{"compound": "orthorhombic Pd3PtGe2Si2", "space_group": "Amm2", "system": "lattice fixed to that of PtNi3Ge2Si2", "method": "HSE06", "theoretical band gap [eV]": 0.0}